DFT results

1. KRbCs2ClF3 (Pm, #6): PBEsol+D3(BJ) mean electron mass 0.42 electron masses
2. Ca2AuO2Br (R-3m): BEEF-vdW mean electron mass 0.69 electron masses
3. CaSr2BaSe3S (Pm, #6): AM05 (remark: doubtful) mean electron mass 0.40 electron masses
4. Zn3Cd2In2S8 (F222): DFT (PBEsol) mean electron mass 0.16 electron masses
5. SrIn2F4 (I4/mmm, #139): r2SCAN+rVV10 mean electron mass 0.39 electron masses
6. Rb2As2Cl3F5 (P1): WC (remark: doubtful) mean electron mass 2.20 electron masses
7. MoW3N8 (P-6m2): optB86b-vdW mean electron mass 0.69 electron masses
8. ZrSi2C3 (Imm2, #44): DFT (r2SCAN) mean electron mass 0.34 electron masses
9. Be2ZnCdSe4 (Pm): r2SCAN+D3(BJ)-ATM mean electron mass 0.20 electron masses
10. HgCd2MgTe4 (Amm2, #38): MGGAC mean electron mass 0.14 electron masses
11. Al4Se3S3 (P1): AM05 mean electron mass 0.26 electron masses
12. CaRbCsBrI3 (Imm2, #44): DFT (r2SCAN) mean electron mass 0.47 electron masses
13. BiGaF6 (R-3): DFT (LDA) mean electron mass 0.73 electron masses
14. Rb2MgO2 (Ibam): hybrid DFT (HSE06) mean electron mass 0.35 electron masses
15. AlB2AsPSb (Cm): MVS (remark: doubtful) mean electron mass 0.31 electron masses
16. CaPb2SnTe4 (P2/m): mBJ (remark: doubtful) mean electron mass 0.16 electron masses